Computed values

Calculations on the reaction Ru(tmm)(CO)3 → C7H5O3Ru* + H* (by C-H scission; Ru(tmm)(CO)3 = tricarbonyl(trimethylenemethane)ruthenium) at a full inhibitor layer of acetylacetone (enol) (bound by Hacac → C5H7O2* + ½ H2; 2.7 per nm²) on bare W(110) slab (1.48 nm² cell) with optB88-vdW//r2SCAN+rVV10 (remark: not checked against measurements) yield a final-state energy with products adsorbed, relative to reactants at infinite separation of 1.58 eV.
Calculations on the reaction Si-O + NH3 → Si-NH2 + H-O of one molecule with one Si-O bond in amorphous silicon oxycarbide with 9% C and no H (modelled as Si42C10O64) (lowest found in a search over such bonds) with r2SCAN+rVV10 (remark: this method missed its lab check on reaction energies; the glass is a bond-switching model) yield a net reaction energy E_rxn (reference: molecule in vacuum and empty glass matrix, negative values favorable) of -1.13 eV.
With optB88-vdW//r2SCAN+rVV10, we obtain for the reaction N-H* + Ru(EtCp)2 → N-Ru(EtCp)* + EtCpH (Ru(EtCp)2 = bis(ethylcyclopentadienyl)ruthenium) at a full inhibitor layer of methanesulfonic acid (bound by MeSO3H + NH2* → CH3SO3* + NH3; 3.4 per nm²), less one molecule per cell, on amorphous Si3N4 with 4.3×10¹⁴ cm⁻² NH2 and 4.3×10¹⁴ cm⁻² NH (1.16 nm² cell) (remark: not checked against measurements; its edge-sharing tetrahedra may be unusually reactive; one patch of a glass that a learned potential made; the separated products may be too high; the slab has a lower form) a ΔE_rxn (separated reactants → separated products) of 2.09 eV.
With r2SCAN+rVV10, we obtain for the reaction [C2H5O]* + HfCl4 → Cl* + [C2H5O]HfCl3 at a full inhibitor layer of ethanol (bound by EtOH → C2H5O* + ½ H2; 5.9 per nm²), less one molecule per cell, on bare Mo(110) (1.54 nm² cell) (remark: not checked against measurements; the reference layer relaxed to a lower form) a final-state energy with products adsorbed, relative to reactants at infinite separation of -1.35 eV and a ΔE_rxn (separated reactants → separated products) of 0.07 eV.
With optB88-vdW//rev-vdW-DF2, we obtain for the reaction cyclo[C(CH3)(SiI3)CHCHCHCH]* → cyclo[C(CH3)(SiI2)CHCHCHCH]* + I* on Si-terminated PtSi(011) (axes b < a < c) (remark: not checked against measurements) a reaction energy with each species adsorbed separately of -1.72 eV.
Calculations on the reaction Mo(NtBu)2(NMe2)2 → Mo(NtBu)2(NMe2)* + NMe2* (Mo(NtBu)2(NMe2)2 = bis(tert-butylimido)bis(dimethylamido)molybdenum) on amorphous TiO2 film surface with an areal OH density of 4.1/nm² (1.46 nm² cell) with r2SCAN+rVV10 (remark: not checked against measurements; one patch of a glass that a learned potential made) yield a final-state energy with products adsorbed, relative to reactants at infinite separation of -1.54 eV.
With rev-vdW-DF2, we obtain for Ni(PF3)(a) → Ni(a) + PF3(a) on the (111) face of NiSi exposing both Ni and Si (remark: this method puts whole depositions too far uphill) a reaction energy with each species adsorbed separately of 0.82 eV.
Calculations on the reaction hfac* + NH3* → Hhfac* + NH2* on Ir(111) (Hhfac: hexafluoroacetylacetone (enol), hfac: hexafluoroacetylacetonate) with optB88-vdW//rev-vdW-DF2 (remark: not checked against measurements) yield a reaction energy with each species adsorbed separately of 0.32 eV.
Calculations on the reaction O-H* + HfCl4 → O-HfCl3* + HCl at a full inhibitor layer of hexanethiol (bound by HexSH + OH* → C6H13S* + H2O; 4.2 per nm²), less one molecule per cell, on amorphous HfO2 with 6.7 OH per nm² (1.19 nm² cell) with rev-vdW-DF2//r2SCAN+rVV10 (remark: not checked against measurements; one patch of a glass that a learned potential made; the separated products may be too high) yield a ΔE_rxn (separated reactants → separated products) of -0.69 eV.
With r2SCAN+rVV10//rev-vdW-DF2, we obtain for the elementary step MoO(OH)N* → MoO2N* + H* on β-Mo2N(001) (Mo/N termination) (remark: this method puts whole depositions too far uphill) a reaction energy with each species adsorbed separately of -0.40 eV.
With r2SCAN+rVV10, we obtain for the reaction EtOH → OEt* + H* (by O-H scission; EtOH = ethanol) on bare Cu(111) slab (0.88 nm² cell) (remark: not checked against measurements) a ΔE_rxn (separated reactants → adsorbed products, surface annealed) of -0.92 eV.
With r2SCAN+rVV10, we obtain for the reaction Al-O + NH3 → Al-NH2 + H-O of one molecule with one Al-O bond in amorphous Zr2Al2O7 (lowest found in a search over such bonds) (remark: this method missed its lab check on reaction energies; a learned potential made the glass; the search is unsure in glasses with a metal; the attacked bond doesn't fully break) a net reaction energy E_rxn (reference: molecule in vacuum and empty glass matrix, negative values favorable) of 0.11 eV.
With HSE06-D3(BJ)//r2SCAN+rVV10, we obtain for the etch step (*Si)GeHCl2 → *SiCl + GeHCl(g) (GeHCl leaving) on H-terminated Si(111) with one H per top-layer Si atom (1.15 nm² cell) (remark: r2SCAN+rVV10 missed its lab check on desorption) a reaction energy to the separated products of 1.58 eV and a desorption energy of the product molecule of 0.67 eV.
Calculations on the reaction SiI* + H* → HI* + Si* on Si-terminated NiSi2(111) with optB88-vdW//rev-vdW-DF2 (remark: not checked against measurements) yield a reaction energy with each species adsorbed separately of 0.97 eV.
Calculations on the reaction tmeda* + O* → CH3N(CH3)CH2CHN(CH3)CH3* + OH* on Ni(111) (tmeda: tetramethylethylenediamine) with rev-vdW-DF2 (remark: not checked against measurements) yield a reaction energy with each species adsorbed separately of -0.02 eV.
Calculations on the elementary step Ir(CO)2* → Ir(CO)* + CO* on Si-terminated IrSi(011) (b < a < c setting) with optB88-vdW//rev-vdW-DF2 (remark: this method puts whole depositions too far uphill) yield a reaction energy with each species adsorbed separately of 0.49 eV.
With rev-vdW-DF2, we obtain for the decomposition of chemisorbed or physisorbed CH3NCH2 to surface-bound CH3NCH and H on Hf/N-terminated HfN(100) (remark: not checked against measurements; the program warned about an electronic state) a reaction energy with each species adsorbed separately of 0.15 eV.
Calculations on the reaction MoOF4 → MoOF3* + F* at a full inhibitor layer of (dimethylamino)trimethylsilane (bound by SiMe3(NMe2) + H* → SiC3H9* + C2H7N; 2.7 per nm²) on amorphous Al2O3 with 7.2 OH per nm² (1.11 nm² cell) with HSE06-D3(BJ)//r2SCAN+rVV10 (remark: not checked against measurements; one patch of a glass that a learned potential made; the slab has a lower form) yield a final-state energy with products adsorbed, relative to reactants at infinite separation of -0.09 eV.
Calculations on the conversion of TiBr4* and H* to TiBr3* and HBr* on the Si-terminated (210) facet of TiSi (unit cell with b < c < a) with optB88-vdW//rev-vdW-DF2 (remark: this method puts whole depositions too far uphill) yield a reaction energy with each species adsorbed separately of 1.02 eV.
With RPBE//rev-vdW-DF2, we obtain for HF(a) + O(a) → OH(a) + F(a) on Ru(0001) (remark: not checked against measurements) a reaction energy with each species adsorbed separately of 0.10 eV.
With optB88-vdW//rev-vdW-DF2, we obtain for Cl atom transfer from adsorbed SiHCl to the Si-terminated C54-TiSi2(111) surface, leaving SiH* (remark: not checked against measurements) a reaction energy with each species adsorbed separately of 0.24 eV.
With r2SCAN+rVV10, we obtain for the reaction [C6H3N3]H* + RuO4 → [C6H3N3]ORuO2(OH)* at a full inhibitor layer of benzotriazole (bound by benzotriazole → C6H4N3* + ½ H2; 5.0 per nm²) on clean TiN(100) surface (1.78 nm² cell) (remark: not checked against measurements) a final-state energy with products adsorbed, relative to reactants at infinite separation of -1.67 eV.
With rev-vdW-DF2, we obtain for the reaction Al(acac)* → Al* + acac* on Al-terminated θ-CuAl2(001) (acac: acetylacetonate) (remark: this method puts whole depositions too far uphill; the surface itself rearranges) a reaction energy with each species adsorbed separately of -0.39 eV.
Calculations on the reaction TaCp(CO)* → Ta(CO)* + (Cp)* on Si-terminated TaSi2(10-12) with RPBE//rev-vdW-DF2 (remark: this method puts whole depositions too far uphill; the surface itself rearranges) yield a reaction energy with each species adsorbed separately of 1.27 eV.